Calculated properties

We ran DD-r2SCANH on CClN (Pmmn) (at 4.5 GPa) and found that its computed smallest direct gap is 8.927 eV.